Computed values

Compound & Symmetry & Case & Theory & Remark & Defect formation energy at mid-gap [eV] \\
\hline
Ba2 La1 O6 Ta1 & C2/m & barium-site yttrium (YBa), under the most favorable growth conditions for the defect & r2SCAN with HSE06 band edges & further charges may be stable & 0.78 \\
Ca3 Ga2 N4 & C2/c & gallium-site magnesium (MgGa), under the most favorable growth conditions for the defect & r2SCAN with HSE06 band edges & - & 0.25 \\
Ga7AlAs8 & F-43m & Mn on Ga's site, site 4a at 0 0 0, in the growth that favours it most & r2SCAN with HSE06 band edges & further charges may be stable & 0.62 \\
rhombohedral double perovskite Ba$_2$BiSbO$_6$ & - & bismuth-site lead (PbBi), under the most favorable growth conditions for the defect & r2SCAN with HSE06 band edges & - & -0.43 \\